According to r²SCAN+D3(BJ), a Sn-on-Mg substitution (next to 3 Mg, 1 Pd and 3 Rh) in trigonal PdRh<sub>2</sub>Mg<sub>6</sub> (P-3m1, trigonal) (1 in 24) has a substitutional energy of -0.3 eV. At the PET-OMat-S (machine-learned potential) level, Mo substituting for Ta in Ta4V3Rh (P4/mmm) (1 in 16) shows a substitutional energy of 0.1 eV. According to BLYP, Zn substituting for Al in Mg2RhAl4Ge2 (C2/m) (1 in 16) (remark: doubtful: it includes the strain energy of another functional's geometry) has a substitutional energy of 0.2 eV. According to hybrid DFT (HSE06), a Zn-on-Pd substitution (11-fold site) in tetragonal Pd<sub>5</sub>VAs (P4/mmm, tetragonal) (1 in 20) has a substitutional energy of 0.6 eV. According to MACE-MPA-0 (machine-learned potential), a Bi-on-As substitution (site 3 of 5) in monoclinic Ga<sub>4</sub>In<sub>4</sub>P<sub>3</sub>As<sub>5</sub> (Pm, monoclinic) (1 in 10) has a substitutional energy of 1.1 eV. At the DFT (r2SCAN) level, Ni substituting for In in TiAl3-type Pd3In (I4/mmm) (1 in 8) (remark: doubtful) shows a substitutional energy of 2.4 eV. According to PET-OMat-S (machine-learned potential), a Mn-on-Fe substitution in hexagonal FeTa<sub>3</sub>S<sub>6</sub> (P6<sub>3</sub>22, hexagonal) (1 in 4) has a substitutional energy of -0.7 eV. At the DFT (r2SCAN) level, a P-on-Sb substitution in rhombohedral AgK<sub>2</sub>Fr<sub>3</sub>Sb<sub>2</sub> (R-3m, rhombohedral) (1 in 8) shows a substitutional energy of 0.8 eV.